Simulation summary

When RbCdPuBr6 [P-31c] is calculated with r2SCAN+rVV10, the net magnetization is 0.56 μ_B/atom.
When Na2CuV2O4F6·2H2O [P21/c] is calculated with DFT (r2SCAN), the net magnetization is 0.05 μ_B/atom.
When La4GaSn3 [Pmm2] is calculated with DFT (r2SCAN), the net magnetization is 0.00 μ_B/atom.
When Ta4NbV [C2/m] is calculated with DFT (r2SCAN), the net magnetization is 0.00 μ_B/atom.
When MnSbSe2I [C2/m] is calculated with r2SCAN+rVV10, the net magnetization is 0.00 μ_B/atom.
We ran r2SCAN+rVV10 on Na4CeNp3Te8 [R-3m] and found that its net magnetization is 0.81 μ_B/atom.
When ZrCoSn [P-62m] is calculated with DFT (r2SCAN), the net magnetization is 0.00 μ_B/atom.
When Ca5Ga2Bi [I4/mcm] is calculated with DFT (r2SCAN), the net magnetization is 0.23 μ_B/atom.